According to transition-state theory on optB88-vdW//r²SCAN+rVV10, (ethylcyclopentadienyl)(pyrrolyl)ruthenium adsorbed on a full inhibitor layer of aniline (bound by aniline → C6H6N* + ½ H2; 1.9 per nm²), less one molecule per cell, on Ru (0001), bare (1.57 nm² cell) (remark: not checked against measurements; with estimated vibrations) has an Arrhenius E_a for molecular desorption at 250 °C of 3.29 eV, a log10 of the rate coefficient for molecular desorption in s⁻¹ at 150 °C of -21.1, a log10 of the rate coefficient for molecular desorption in s⁻¹ at 250 °C of -13.6 and a log10 of the rate coefficient for molecular desorption in s⁻¹ at 350 °C of -8.5. At the scalar-relativistic Hartree-Fock level, an isolated pair of neutral Ti and Cs atoms (lowest electronic state found, head-on collision, by centre-of-mass energy) (remark: not checked against measurements) shows a r_min(E = 3 eV) of 2.383 Å, a r_min(E = 10 eV) of 1.889 Å, a r_min(E = 30 eV) of 1.532 Å, a r_min(E = 100 eV) of 1.172 Å, a r_min(E = 300 eV) of 0.888 Å and a r_min(E = 1000 eV) of 0.617 Å. At the r²SCAN+rVV10 level, the etch step (*Ge)3GeH + NH3(g) → (*Ge)2GeH(NH2) + *GeH (NH3 breaking the Ge-Ge back bond) on Ge(111) surface with each topmost Ge atom bonded to one H atom (1.25 nm² cell) (remark: its k-points omit Γ, so the gap may be too wide) shows a position of the slab's highest filled level prior to reaction, with the vacuum level set to zero of -4.69 eV and a slab conduction band minimum (CBM) including surface states, relative to vacuum, before reaction of -3.21 eV. According to PBEsol + Landauer transport, F at a symmetric tilt GB (Σ11, GB plane (113), rotation axis [1-10]) in Mo (bcc) (interstitial, 3.04 solute atoms per nm²) (remark: the same calculation in r2SCAN missed its lab check on pure metals' clean boundaries; the solute changed the boundary's structure; may not be converged) has a ΔRA relative to the clean boundary of 0.194 fΩ m², an area-specific resistance of 1.01 fΩ m², a R̄ of 56.0 % and a ballistic Landauer conductance per unit area of 0.5540 ×10¹⁵ S/m². At the PBEsol + Boltzmann transport with a constant mean free path level, Y5Ir3 in P6_3/mcm, No. 193 (r2SCAN structure) (remark: the same calculation in r2SCAN missed its lab check; the structure isn't fully relaxed; the mean Hall coefficient's sign depends on the scattering that is assumed) shows a Hall carrier concentration n_H at 295 K (from the magnitude of the mean R_H) of 1.68 ×10²² cm⁻³ and a Hall mobility per nanometre of carrier mean free path (T = 295 K) of 1.23 cm²/(V s). At the r²SCAN+rVV10//rev-vdW-DF2 level, the reaction NH3* + I* → NH2* + HI* on Al/Ni-terminated NiAl(110) (remark: not checked against measurements) shows a reaction energy relative to isolated adsorbed species, without coadsorbate interactions of 1.95 eV. At the ωB97M-V without VV10//ωB97X-D3(BJ) level, gaseous MgCpBr (name: bromo(cyclopentadienyl)magnesium) (remark: not checked against measurements) shows a rotationally averaged electronic polarisability in the static limit of 14.0 Å^3. At the DFT (r2SCAN) level, P on Si's site in TaSi2 in P6222 (remark: not checked against measurements) shows a relative formation energy of P (most stable site = 0) under extreme Ta-rich conditions, at which a native defect forms at no energy cost of 0.00 eV, a relative formation energy of P (most stable site = 0) under extreme Si-rich conditions, at which a native defect forms at no energy cost of 0.00 eV and a formation energy relative to the most stable P site, at the midpoint of the chemical potential range of 0.00 eV.